Simulation summary

LiC₂O₂ (space group No. 87) by DFT-r2SCAN -> density 1.50 g/cm3, E_compound − E_competing phases 317 meV/atom, cohesive energy 5.60 eV atom⁻¹